Calculated properties

## gaseous FeI2(CO)2, name: dicarbonyldiiodoiron
ωB97X-D3(BJ) results
remark: a ground state's spin is unsure
Hirshfeld atomic charge of Fe: 0.17 e
Hirshfeld atomic charge of each I: -0.23 e
Hirshfeld charge q(CO) of each carbonyl ligand: 0.14 e
Hirshfeld atomic spin population of iron: 3.49
Hirshfeld spin population on each I atom: 0.22
spin population of each coordinated CO from Hirshfeld analysis: 0.04